{"formula": "monoclinic hafnium(IV) oxide", "case": "indium on the hafnium site paired with sulfur on the oxygen site (In_Hf–S_O), charge -1, on the O site with 3 Hf at 2.04 to 2.14 Å, atom: Hf with 6 O at 2.04 to 2.27 Å and 1 S at 2.53 Å, 2.5 Å from the defect", "xc": "r2SCAN", "QTAIM atomic charge of Hf in the ground state [e]": 2.58, "Bader charge difference Δq of Hf (defective minus pristine crystal) [e]": -0.07}